First-principles data

The (100) face of PbClI in P4/nmm, tetragonal (d_slab = 9.5 Å) was studied in LDA (remark: doubtful: it includes the strain energy of another functional's geometry), where its surface energy equals 0.33 J/m². Within mBEEF, a neutral Au interstitial in Sr2Au4InGa3 in P-4m2 (30-atom cell) is found to have a density of states within about 0.4 eV of the Fermi level of 0.389 states/eV per atom. Within r2SCAN+D4, a S atom occupying a Se lattice site in Ba4SbSe2Br in I4/mmm, tetragonal (1 of 8 replaced) (remark: doubtful: it includes the strain energy of another functional's geometry) is found to have a substitution energy of -0.01 eV. La substituting for Sc in ScIrCoGa in F-43m (1 in 8) was studied in r²SCAN, where its density of states within about 0.4 eV of the Fermi level equals 0.337 states/eV per atom. The (100) face of VZnGa2 intermetallic in I-4m2, tetragonal (d_slab = 5.4 Å) was studied in PBEsol, where its surface energy equals 1.91 J/m². Within PBEsol, holmium iron boride (HoFe2B2) in I4/mmm, tetragonal is found to have a lattice constant a of 3.554 Å, a lattice constant c of 9.195 Å, a density of 8.530 g/cm³, a mean distance to the nearest neighbour of 2.167 Å and a shortest distance between two atoms of 1.989 Å. Experiment gives it a = 3.527, c = 9.425 Å (ThCr2Si2 type, 298 K). Within r²SCAN, the (100) face of Co5Pt4 intermetallic in I4/mmm, tetragonal (d_slab = 7.8 Å) is found to have a magnetic moment of 1.31 μB per atom. The (100) face of thallium mercury tin telluride (Tl2HgSnTe4) in I-42m, tetragonal (d_slab = 16.8 Å) was studied in HSE06, where its mean distance to the nearest neighbour equals 2.966 Å, its distance between the film's outermost nuclei equals 15.96 Å and its shortest distance between two atoms equals 2.753 Å. Within PET-OMat-S (machine-learned potential), a neutral Al vacancy (next to 6 Al and 6 Cr) in titanium chromium aluminum carbide (TiCrAlC) in P-6m2, hexagonal (32-atom supercell, elemental reference states) is found to have a formation energy of 2.54 eV. Within r2SCAN+SOC, La2Cu4Zn3Ga in P-4m2 is found to have a density of states within about 0.4 eV of the Fermi level of 0.619 states/eV per atom. Within HISS, the (010) face of Mg2CdS2Se in Cmc21, orthorhombic (d_slab = 3.6 Å) is found to have an electron affinity of 2.73 eV. A (10-10) thin film of SrLa2Cu6 intermetallic (film thickness ca. 13 Å, Miller–Bravais indices {11-20} in the underlying hexagonal lattice) was studied in HSE06, where its theoretical band gap equals 0.00 eV. Within r²SCAN, Fe2Co2Ni intermetallic in I4mm, tetragonal is found to have a density of states within about 0.2 eV of the Fermi level of 0.814 states/eV per atom, a spin polarisation near the Fermi level of -69.05 % and a largest spin moment on one atom of 2.908 μB. The (010) face of BaPt2InSn intermetallic in P21/m, monoclinic (d_slab = 4.7 Å) was studied in WC, where its work function equals 2.61 eV. An In atom occupying an Al lattice site in V6AlSn intermetallic in Pm-3, cubic (1 of 4 replaced) was studied in r²SCAN, where its lattice constant a equals 4.885 Å, its mean distance from the doped site to its 12 nearest neighbours equals 2.831 Å and its change in volume per atom equals 1.482 %. Within r²SCAN, tantalum niobium manganese boride (TaNbMnB4) in Imm2, orthorhombic is found to have a density of states within about 0.4 eV of the Fermi level of 0.244 states/eV per atom, a spin polarisation near the Fermi level of -6.88 % and a largest spin moment on one atom of 2.735 μB. Within rMS-RPBEl, MoWP2O8F2 in P-1, triclinic is found to have a magnetic moment of 0.08 μB per atom. The (001) face of Ca4IrCu intermetallic in C2/c, monoclinic (d_slab = 10.6 Å) was studied in LDA (VWN), where its density of states within about 0.2 eV of the Fermi level equals 0.667 states/eV per atom. The (110) face of V4MnAl intermetallic in P4/mmm, tetragonal (d_slab = 8.4 Å) was studied in HSE06, where its density of states within about 0.2 eV of the Fermi level equals 0.719 states/eV per atom. The (11-20) face of HfPd4Al3 intermetallic in R-3m, rhombohedral (d_slab = 11.0 Å) was studied in r²SCAN, where its density of states within about 0.2 eV of the Fermi level equals 0.445 states/eV per atom. GaSnBi intermetallic in I4mm, tetragonal was studied in r²SCAN, where its density of states within about 0.2 eV of the Fermi level equals 0.499 states/eV per atom and its mean Fermi velocity equals 11.46 10⁵ m/s. A neutral Si vacancy (site 1 of 3) in SiGe in P63mc, hexagonal (Ge-rich environment, 36 atoms per supercell) was studied in r²SCAN (remark: doubtful), where its formation energy equals 2.53 eV. cesium silver vanadium sulfide (Cs2AgVS4) in Fddd, orthorhombic was studied in PBEsol, where its theoretical smallest direct gap equals 1.572 eV. An I atom occupying a S lattice site (site 1 of 4) in 6R-TaS2 (doped with 6.25% iodine) was studied in rVV10 (remark: doubtful: the cells may differ in a second way, such as a distortion that only some of them made, so their differences needn't come from the stated change), where its density of states within about 0.4 eV of the Fermi level equals 0.589 states/eV per atom. Within r2SCAN0, a Ga atom occupying a Mg lattice site (site 3 of 3) in magnesium cadmium zinc sulfide (Mg3Cd2Zn3S8) in Pm, monoclinic (1 of 6 replaced) is found to have a theoretical gap between filled and empty levels of 0.000 eV. Within PBEsol, a (110) thin film of TaPt5 intermetallic (slab thickness ca. 14 Å, Miller indices {311} referred to the underlying cubic lattice) is found to have a density of states within about 0.2 eV of the Fermi level of 0.655 states/eV per atom. Within HSE06, a Pb atom occupying a Ta lattice site in hafnium zirconium tantalum silicide (HfZrTaSi6) in P2, monoclinic (1 of 4 replaced) (remark: doubtful: it includes the strain energy of another functional's geometry) is found to have a substitution energy of 5.06 eV. A neutral Zn vacancy (site 6 of 7) in cadmium zinc oxide (CdZn7O8) in P3m1, trigonal (supercell size: 64 atoms) was studied in PBEsol (remark: doubtful: the moment doesn't fit the electron count, so bands are partly filled on this k-mesh), where its theoretical widest gap near the Fermi level equals 0.234 eV and its theoretical gap between filled and empty levels equals 0.000 eV. Within LDA, the (11-20) face of CrSi2-type TaGe2 (d_slab = 6.6 Å) is found to have a density of states within about 0.2 eV of the Fermi level of 0.492 states/eV per atom. Within PBEsol, La2Ag3InAl4 in P-4m2 is found to have a density of states within about 0.4 eV of the Fermi level of 0.474 states/eV per atom. A Re atom occupying a Mn lattice site in indium copper manganese sulfide (In2CuMnS4) in I-42m, tetragonal (1 of 4 replaced) was studied in r²SCAN, where its substitution energy equals 3.45 eV. Within r2SCAN+rVV10, gamma-PdCl2 is found to have a hole mass (harmonic mean over directions) of 1.523 m_e.